Calculated properties

4H-SiC, substitutional chlorine impurity at the carbon site complexed with a substitutional titanium impurity at the silicon site, 4H polytype, charge +2, spin 1/2, on the quasi-cubic site of C and the quasi-cubic site of Si, about Cs symmetry, nucleus: Si with 3 C at 1.82 to 1.83 Å and 1 Cl at 2.28 Å, 3.9 Å from the atom with the most spin, mean of 2 alike; HSE06; N↑ − N↓ in the atom's Voronoi cell: 0.007 electrons; s-orbital spin population in the atom's PAW sphere: 0.001 electrons; p-orbital spin population in the atom's PAW sphere: 0.002 electrons; N$_{d}$↑ − N$_{d}$↓ in the atom's PAW sphere: 0.001 electrons
diamond cubic Si (Fd-3m), substitutional nitrogen complexed with substitutional sulfur, charge 0, spin 1/2, about C3v symmetry, nucleus: Si with 1 S at 2.31 Å and 3 Si at 2.33 to 2.35 Å, with the most spin, mean of 3 alike; DD-PBE0 on HSE06 geometries (remark: the cell is far too small for this state; sensitive to the k-mesh); N↑ − N↓ in the atom's Voronoi cell: 0.059 electrons